crystal; symmetry; case; theory; remark; result
CO2* dissociation to CO* + O* on O/Ir(211) with an initial coverage of 5.5 O atoms/nm²; -; 1.09 nm² cell; r2SCAN+rVV10//rev-vdW-DF2; not checked against measurements; energy change of the surface reaction, each species adsorbed on its own -0.06 eV
corundum (aluminum(III) oxide); -; Mg(Al)–Zn(Al), charge -1, spin 1/2, about C1 symmetry, nucleus: Zn with 6 O at 1.92 to 2.13 Å, part of the defect, 2.08 Å from the atom with the most spin; DD-PBE0 on HSE06 geometries; "HSE06, which gave the structure, may spread the hole too far; the isotropic part lacks core polarization"; "isotropic hyperfine coupling constant of ⁶⁷Zn -54.2 MHz; Zn-67 anisotropic HFCC A_dip (A∥ = A_iso + 2A_dip) 12.8 MHz"
fluorite calcium difluoride; -; V(Ca) defect, net spin 1 μB at charge +1 and 0 μB at charge 0; DD-r2SCAN; -; "(+/0) donor level above the valence band 3.17 eV; (+/0) donor level below the conduction band 9.59 eV"
AlSc; Pm-3m, #221; freestanding 1.07 nm (111) film, 11 atomic layers, both faces Al-terminated; PBEsol on rescaled r2SCAN geometries; not checked against measurements; "E − E_bulk per atom (0 K, μ of excess atoms set to that of metallic Al) 0.362 eV per atom; nominal-area surface energy γ (0 K, excess atoms at the chemical potential of bulk Al metal) 1.64 J/m²"
amorphous In2O3; -; "O atom (bonded to 4 In; 3.50 Å from the defect) at an O vacancy with one H 3.8 Å away (charge -1; as H on metal; the missing O was bonded to 3 In; the metals nearest to the vacant site are In at 1.8 Å, In at 1.9 Å, In at 2.2 Å, In at 3.5 Å and In at 3.5 Å)"; HSE06 on r2SCAN geometries; "such values missed their lab check; a learned potential made the glass; it may ionize in a larger cell; metals trap two of the electrons, and in HSE06 such forms are almost never as stable as charge +1"; ¹⁷O QCC (C_Q) -2.02 MHz
germanium (Ge); Fd-3m, #227; Cu_i at the 90° Shockley partial, Burgers vector 1/6⟨112⟩, line along ⟨110⟩, glide plane (111), core structure: glide set, with the single-period reconstruction, one defect per 16.1 Å of line; HSE06 on r2SCAN geometries; "the same calculation in r2SCAN missed its lab check in Si; the clean core has a lower form, which was corrected for; an electronic state is unsure"; "binding energy to the dislocation (positive = attractive) for a mid-gap Fermi level, charge state -1 at the core and +1 in the bulk 0.66 eV; Eb to the dislocation (q = +1, Eb > 0 attractive) 0.49 eV"
SiO2(101) (α-cristobalite) with 4.9 F nm⁻²; -; "etch step (*O)2SiF2 + F(g) → (*O)SiF3 + *O• (F• breaking the Si-O back bond, from the Si side; once the site has reacted with 1 HF), 1.63 nm² cell"; r2SCAN+rVV10; "this method missed its lab check on barriers; a barrierless path may exist; semilocal DFT tends to lower or remove radicals' barriers"; "activation energy from the adsorbed state 0.06 eV; backward reaction barrier 0.56 eV; overall barrier (largest rise from any state to a later one) 0.06 eV"
adsorbate-free Ru(0001); -; "band of the skeletal bend at Ru bonded to C and 9 Ru (mixed with the skeletal bend at CH bonded to two C, Pt and Ru; skeletal bend at C bonded to three C and Pt; one mode per cell) at the reacting site after the step Pt(MeCp)Me3 → C9H15Pt* + H* (Pt(MeCp)Me3 dissociates at a C-H bond of the ring's methyl), 1.0 nm² cell"; rev-vdW-DF2; "not checked against measurements; the product may have lower forms"; infrared intensity per cell for polarization perpendicular to the surface 2.2 km/mol
amorphous In-Ga oxide (In:Ga = 2:1); -; O atom (bonded to 4 In at 2.11 to 2.25 Å), defect-free, quenched sample 5; HSE06 on r2SCAN geometries; "such values missed their lab check; a learned potential made the glass"; ¹⁷O QCC (C_Q) -2.46 MHz
Au diffusion along the Rh(111)/Ti-terminated TiN(111) coincidence interface; -; matched at 16:13 surface cells, rotated by 13.9°, TiN strained by -0.4% and -0.4%; r2SCAN; "this method missed its lab check; an idealized interface; metastable, as the host can rebuild around the defect"; "Em of the Au–vacancy complex on Rh sites, ∥ [-101] 1.82 eV; Em of the Au–vacancy complex on Rh sites, ∥ [1-21] 1.82 eV"
β-Si3N4(0001) with respective NH2 and NH surface densities of 6.0 and 6.0 nm⁻²; -; "reaction N-InMe(NH2)* + NH3 → N-In(NH2)2* + CH4 (co-reactant's ligand exchange; following N-H* + InMe3 → N-InMe2* + CH4 and then N-InMe2* + NH3 → N-InMe(NH2)* + CH4; the grafted In is bonded to one N and two NH2 of the surface), 1.50 nm² cell"; HSE06-D3(BJ)//r2SCAN+rVV10; -; "calculated thin-slab band gap including surface states before the reaction 4.12 eV; pre-reaction HOMO level of the slab relative to E_vac -5.06 eV; vacuum-referenced LUMO level of the slab prior to the reaction -0.94 eV; calculated band gap Eg of the thin slab with surface states at the transition-state geometry 3.70 eV; calculated band gap of the thin slab after the reaction step (surface states included, any gas-phase product removed) 4.07 eV; E_HOMO − E_vac of the slab after the reaction step with any gaseous product removed -5.08 eV"
clean GaAs(110) surface; -; "etch step (*As)2(*AsH)GaBr → the surface without it + GaBr(g) (GaBr leaving; once the site has reacted with 1 HBr), 1.35 nm² cell"; r2SCAN+rVV10; "not checked against measurements; a spin crossing wasn't calculated; a structure isn't fully relaxed; it's only for a move to another site; the saddle may be that of another motion"; "Ea 2.65 eV; energy barrier for the back reaction from the adsorbed product complex 0.93 eV"